DFT results

## VRuAs (Pnma)
DFT-PBEsol results
D_calc: 8.96 g cm⁻³
E_compound − E_competing phases: 72 meV/atom
total DOS at the Fermi energy: 0.65 per eV per atom

## ZnSn2Sb2 (P222)
r²SCAN+rVV10 results
D_calc: 5.70 g cm⁻³
E_compound − E_competing phases: 5 meV/atom
cohesive energy (E_coh): 2.90 eV/atom
total DOS at the Fermi energy: 0.01 per eV per atom

## VAl₃C₃ (P6₃/mmc)
DFT-r2SCAN results
D_calc: 3.70 g cm⁻³
E_compound − E_competing phases: 136 meV/atom
cohesive energy (E_coh): 5.67 eV/atom
total DOS at the Fermi energy: 0.16 per eV per atom

## Gd₄MgMnCr₂O₁₂ (P-1)
r²SCAN+U results
D_calc: 7.47 g cm⁻³

## Y₂Zn₂TaN₅ (P2₁/m)
r²SCAN+rVV10 results
D_calc: 6.91 g cm⁻³
E_compound − E_competing phases: 9 meV/atom
cohesive energy (E_coh): 5.68 eV/atom

## CoSn2 (I4/mcm)
DFT-r2SCAN results
D_calc: 9.04 g cm⁻³
cohesive energy (E_coh): 3.64 eV/atom
total DOS at the Fermi energy: 0.294 per eV per atom

## beta-RbCuC₂
DFT-r2SCAN results
D_calc: 2.89 g cm⁻³
cohesive energy (E_coh): 4.73 eV/atom

## FeInHf2O6 (P-1)
r²SCAN+U results
D_calc: 7.54 g cm⁻³
E_compound − E_competing phases: 135 meV/atom

## Pb3YBiSe3 (Pm-3m)
r²SCAN+rVV10 results
D_calc: 8.12 g cm⁻³
E_compound − E_competing phases: 182 meV/atom
cohesive energy (E_coh): 3.79 eV/atom
total DOS at the Fermi energy: 0.25 per eV per atom

## AgAsSe3 (C2)
r²SCAN+rVV10 results
D_calc: 5.12 g cm⁻³
E_compound − E_competing phases: 38 meV/atom
cohesive energy (E_coh): 2.95 eV/atom

## ReSeS (P-1)
r²SCAN+rVV10 results
D_calc: 8.39 g cm⁻³
E_compound − E_competing phases: 26 meV/atom
cohesive energy (E_coh): 5.14 eV/atom

## Mg₃Au₂Al₅ (I4/mmm)
DFT-r2SCAN results
D_calc: 5.25 g cm⁻³
E_compound − E_competing phases: 117 meV/atom
cohesive energy (E_coh): 3.20 eV/atom
total DOS at the Fermi energy: 0.36 per eV per atom

## AlTi2N3 (P3m1)
DFT-r2SCAN results
D_calc: 4.63 g cm⁻³
E_compound − E_competing phases: 120 meV/atom
cohesive energy (E_coh): 6.27 eV/atom
total DOS at the Fermi energy: 0.20 per eV per atom

## CoHfS₃ (P2₁/m)
r²SCAN+rVV10 results
D_calc: 5.35 g cm⁻³
E_compound − E_competing phases: 33 meV/atom
cohesive energy (E_coh): 5.43 eV/atom

## P2O5 (P21/m)
r²SCAN+rVV10 results
D_calc: 2.86 g cm⁻³
cohesive energy (E_coh): 5.18 eV/atom
expt.: P4O10 (H-form, R3c): density = 2.3 g/cm³; P4O10 (phase not stated): cohesive energy = 6734.3 kJ/mol (enthalpy of atomisation at 298 K)

## CuInSn2SiN4 (P21)
r²SCAN+rVV10 results
D_calc: 6.21 g cm⁻³
cohesive energy (E_coh): 4.47 eV/atom

## SrP₂Se₇ (P2₁), spin-paired calculation
DFT-r2SCAN results
D_calc: 3.97 g cm⁻³
cohesive energy (E_coh): 3.15 eV/atom

## InHfPSe₆ (P6₃22)
r²SCAN+rVV10 results
D_calc: 5.53 g cm⁻³
E_compound − E_competing phases: 200 meV/atom
cohesive energy (E_coh): 3.79 eV/atom
total DOS at the Fermi energy: 0.01 per eV per atom

## Co₃NiAlSi₃ (R3)
DFT-r2SCAN results
D_calc: 6.61 g cm⁻³
E_compound − E_competing phases: 26 meV/atom
cohesive energy (E_coh): 5.06 eV/atom
total DOS at the Fermi energy: 0.12 per eV per atom

## Ti2NiGe2 (C2/m)
DFT-r2SCAN results
D_calc: 6.75 g cm⁻³
E_compound − E_competing phases: 84 meV/atom
cohesive energy (E_coh): 4.99 eV/atom
total DOS at the Fermi energy: 0.58 per eV per atom

## Cu3In2Sb4 (C2/m)
r²SCAN+rVV10 results
D_calc: 7.31 g cm⁻³
E_compound − E_competing phases: 80 meV/atom
cohesive energy (E_coh): 3.22 eV/atom
total DOS at the Fermi energy: 0.29 per eV per atom

## BaTi₂O₄ (Pmma)
r²SCAN+U results
D_calc: 4.81 g cm⁻³

## PdGaF₇ (C222₁)
r²SCAN+rVV10 results
D_calc: 5.00 g cm⁻³
E_compound − E_competing phases: 35 meV/atom
cohesive energy (E_coh): 3.57 eV/atom

## Co₂Au₂O₅ (P-3m1)
r²SCAN+U results
D_calc: 8.81 g cm⁻³
E_compound − E_competing phases: 91 meV/atom
total DOS at the Fermi energy: 0.10 per eV per atom